Computed values

Task: estimate the DFT (r2SCAN) result for a (110)-oriented surface of zinc-blende AlN (thickness t = 7.7 Å).
Answer: average distance from each atom to its closest neighbor 1.836 Å, extent of the slab's atomic coordinates along the surface normal 6.142 Å and minimum nearest-neighbour distance 1.779 Å

Task: estimate the DFT (r2SCAN) result for a (001)-oriented surface of B20 NiSi (thickness t = 13.4 Å).
Answer: average distance from each atom to its closest neighbor 2.310 Å, extent of the slab's atomic coordinates along the surface normal 12.06 Å and minimum nearest-neighbour distance 2.248 Å

Task: estimate the DFT (PBE) result for the (11-20) surface of Hf3Zr (space group P-6m2) (9.6 Å film).
Answer: average distance from each atom to its closest neighbor 3.040 Å, extent of the slab's atomic coordinates along the surface normal 7.820 Å and minimum nearest-neighbour distance 3.013 Å

Q: What does DFT (PBE) give for the (100) surface of PtPdSi2 (space group Pmn21) (7.1 Å film)?
A: The average distance from each atom to its closest neighbor is 2.399 Å, the extent of the slab's atomic coordinates along the surface normal is 5.234 Å and the minimum nearest-neighbour distance is 2.366 Å.

Task: estimate the DFT (PBE) result for a (100)-oriented surface of vanadium titanium oxide (VTiO4) (space group Cmmm) (thickness t = 6.5 Å).
Answer: average distance from each atom to its closest neighbor 1.834 Å, extent of the slab's atomic coordinates along the surface normal 6.099 Å and minimum nearest-neighbour distance 1.740 Å

Task: estimate the DFT (PBEsol) result for a (100)-oriented surface of palladium nickel germanide (PdNiGe2) (space group Pmn2_1) (thickness t = 3.5 Å).
Answer: average distance from each atom to its closest neighbor 2.439 Å, extent of the slab's atomic coordinates along the surface normal 2.656 Å and minimum nearest-neighbour distance 2.439 Å

Task: estimate the DFT (PBEsol) result for a (110)-oriented surface of Sc-Zn-Al compound Sc2ZnAl (space group Fm-3m) (thickness t = 4.7 Å).
Answer: average distance from each atom to its closest neighbor 2.832 Å, extent of the slab's atomic coordinates along the surface normal 2.771 Å and minimum nearest-neighbour distance 2.809 Å

Q: What does DFT (PBE) give for the (11-20) surface of In2GaPAs2 (space group P3m1) (4.2 Å film)?
A: The average distance from each atom to its closest neighbor is 2.481 Å, the extent of the slab's atomic coordinates along the surface normal is 2.889 Å and the minimum nearest-neighbour distance is 2.351 Å.

Task: estimate the DFT (PBEsol) result for the (0001) surface of δ-Al3Ni2 (space group P-3m1) (14.6 Å film).
Answer: average distance from each atom to its closest neighbor 2.415 Å, extent of the slab's atomic coordinates along the surface normal 13.07 Å and minimum nearest-neighbour distance 2.406 Å

Task: estimate the DFT (PBE) result for a (11-20)-oriented surface of alpha-Bi (thickness t = 9.2 Å).
Answer: average distance from each atom to its closest neighbor 3.063 Å, extent of the slab's atomic coordinates along the surface normal 6.702 Å and minimum nearest-neighbour distance 3.059 Å

Task: estimate the DFT (PBEsol) result for a sheet of In5GaSe6.
Answer: average distance from each atom to its closest neighbor 2.595 Å, z_max − z_min of the atomic positions 5.723 Å, unit-cell edge length a 3.933 Å, b 23.87 Å, mean Ga–neighbor distance (4 nearest neighbors) 2.519 Å and mean In–neighbor distance (4 nearest neighbors) 2.664 Å

Q: What does DFT (PBEsol) give for a (110)-oriented surface of Heusler LiPd2Ga (thickness t = 4.2 Å)?
A: The average distance from each atom to its closest neighbor is 2.585 Å, the extent of the slab's atomic coordinates along the surface normal is 3.154 Å and the minimum nearest-neighbour distance is 2.532 Å.

Q: What does DFT (PBE) give for a (110)-oriented surface of ruthenium germanide (RuGe) (space group Pm-3m) (thickness t = 8.6 Å)?
A: The average distance from each atom to its closest neighbor is 2.577 Å, the extent of the slab's atomic coordinates along the surface normal is 6.581 Å and the minimum nearest-neighbour distance is 2.533 Å.

Q: What does DFT-LDA give for a (010)-oriented surface of Pt-Ni-Cd compound Pt2NiCd (space group C2/m) (thickness t = 6.9 Å)?
A: The average distance from each atom to its closest neighbor is 2.551 Å, the extent of the slab's atomic coordinates along the surface normal is 5.961 Å and the minimum nearest-neighbour distance is 2.433 Å.

Task: estimate the DFT (PBE) result for the (110) surface of antifluorite Na2Se (space group Fm-3m) (19.4 Å film).
Answer: average distance from each atom to its closest neighbor 2.926 Å, extent of the slab's atomic coordinates along the surface normal 16.84 Å and minimum nearest-neighbour distance 2.876 Å

Task: estimate the DFT (PBE) result for a (11-20)-oriented surface of tantalum niobium carbide (TaNbC2) (space group P-6m2) (thickness t = 3.7 Å).
Answer: average distance from each atom to its closest neighbor 2.098 Å, extent of the slab's atomic coordinates along the surface normal 2.965 Å and minimum nearest-neighbour distance 2.011 Å

Q: What does PBE+D3(BJ) give for a nanosheet of Bi2InSbTe6 (space group Pm) (number of layers: 2)?
A: The average distance from each atom to its closest neighbor is 3.008 Å, the z_max − z_min of the atomic positions is 17.43 Å and the average spacing between adjacent layers is 10.01 Å.

Q: What does DFT (r2SCAN) give for a (0001)-oriented surface of C40 WSi2 (thickness t = 11.0 Å)?
A: The average distance from each atom to its closest neighbor is 2.495 Å, the extent of the slab's atomic coordinates along the surface normal is 8.939 Å and the minimum nearest-neighbour distance is 2.431 Å.

Task: estimate the DFT (r2SCAN) result for a (110)-oriented surface of yttrium scandium indium nitride (YScInN3) (space group I4mm) (thickness t = 7.0 Å).
Answer: average distance from each atom to its closest neighbor 2.255 Å, extent of the slab's atomic coordinates along the surface normal 4.846 Å and minimum nearest-neighbour distance 2.172 Å

Task: estimate the DFT (PBEsol) result for the (010) surface of FeB-type LaSi (space group Pnma) (7.9 Å film).
Answer: average distance from each atom to its closest neighbor 2.743 Å, extent of the slab's atomic coordinates along the surface normal 6.120 Å and minimum nearest-neighbour distance 2.371 Å

Task: estimate the DFT (r2SCAN) result for a (11-20)-oriented surface of barium nitride (Ba2N) (space group R-3m) (thickness t = 3.9 Å).
Answer: average distance from each atom to its closest neighbor 2.495 Å, extent of the slab's atomic coordinates along the surface normal 2.311 Å and minimum nearest-neighbour distance 2.495 Å

Q: What does PBE+D3(BJ) give for a nanosheet of ε-InSe (1 layer thick)?
A: The average distance from each atom to its closest neighbor is 2.660 Å, the z_max − z_min of the atomic positions is 5.389 Å and the unit-cell edge length a is 4.021 Å.

Q: What does DFT (PBEsol) give for a (0001) film of Ba3GaN3 (about 8 Å thick (on the ordered crystal's own axes), with Sc for the outermost Ga)?
A: The average distance from each atom to its closest neighbor is 2.291 Å, the z_max − z_min of the atomic positions is 6.657 Å and the substituent–host nearest-neighbor distance in the film is 2.045 Å.

Q: What does DFT (PBEsol) give for a (010)-oriented surface of cobalt platinum silicide (CoPtSi2) (space group Pmc2_1) (thickness t = 11.8 Å)?
A: The average distance from each atom to its closest neighbor is 2.286 Å, the extent of the slab's atomic coordinates along the surface normal is 10.54 Å and the minimum nearest-neighbour distance is 2.255 Å.